Crystal & Symmetry & System & Functional & Remark & Result \\
\hline
PdAuAg6 & P-6m2 & Zn substituting for Au, 1 in 6 & GGA-PBEsol & - & substitution energy -0.1 eV \\
ordered W0.5Mo0.5Te2 & Cmm2, #35 & ultrathin sheet, 2-layer-thick film & rVV10 & doubtful & electron effective mass 0.46 m_e \\
ScRh3 (311) surface & Pm-3m, #221 & slab thickness = 4.7 Å & HSE & - & density of states within about 0.2 eV of the Fermi level 0.879 states/eV per atom \\
SrIrIn2 (001) surface & Cmcm, #63 & slab thickness = 16.1 Å & SCAN+rVV10 & doubtful: it includes the strain energy of another functional's geometry & surface energy 1.1 J/m2 \\
UNI & P4/nmm, #129 & ultrathin sheet, 1 ML & r2SCAN+D3(BJ) & doubtful & work function 4.4 eV \\
SiSn & P1 & Sb substituting for Sn (next to 2 Si and 2 Sn), 1 in 16 & MACE-MPA-0 (machine-learned potential) & - & substitution energy 0.1 eV \\
Fe2Ni7 & P-31m, #162 & - & HSE & doubtful: it includes the strain energy of another functional's geometry & formation energy -0.1 eV/atom \\
K2CdGeSe4 & I-4, #82 & - & HSE & - & volume 31 Å³/atom \\